{"compound": "interstitial oxygen in amorphous indium gallium zinc oxide (In:Ga:Zn = 2:1:2)", "system": "charge 0, as a peroxide ion, with O bonded to Zn at 1.95 Å, In at 2.14 Å, and O bonded to In at 2.17 Å, In at 2.34 Å", "method": "DFT-r2SCAN", "remark": "a learned potential made the glass", "length of the O-O bond [Å]": 1.524, "highest defect-mode frequency in the harmonic, fixed-host approximation [cm⁻¹]": 833, "average net Bader charge on that O [e]": -0.71}
{"compound": "O_i in a-In-Ga-O (In:Ga = 1:5)", "system": "charge 0, as a peroxide ion, with O bonded to Ga at 2.00 Å, Ga at 2.02 Å, and O bonded to Ga at 1.86 Å, In at 2.52 Å", "method": "DFT-r2SCAN", "remark": "a learned potential made the glass", "length of the O-O bond [Å]": 1.457, "highest defect-mode frequency in the harmonic, fixed-host approximation [cm⁻¹]": 945, "average net Bader charge on that O [e]": -0.72}
{"compound": "an interstitial O2 molecule in amorphous In-Ga-Zn oxide (In:Ga:Zn = 10:1:1)", "system": "charge -1, as a superoxide ion, with O bonded to In at 2.39 Å, In at 2.42 Å, and O bonded to Zn at 2.13 Å, In at 2.38 Å", "method": "DFT-r2SCAN", "remark": "a learned potential made the glass", "length of the O-O bond [Å]": 1.328, "highest defect-mode frequency in the harmonic, fixed-host approximation [cm⁻¹]": 1147, "average net Bader charge on that O [e]": -0.41}
{"compound": "an interstitial O2 molecule in amorphous In-Ga-Zn oxide (In:Ga:Zn = 3:2:1)", "system": "charge -1, as a superoxide ion, with O bonded to In at 2.25 Å, In at 2.59 Å, and O bonded to Ga at 2.04 Å, In at 2.47 Å", "method": "DFT-r2SCAN", "remark": "a learned potential made the glass", "length of the O-O bond [Å]": 1.312, "highest defect-mode frequency in the harmonic, fixed-host approximation [cm⁻¹]": 1203, "average net Bader charge on that O [e]": -0.40}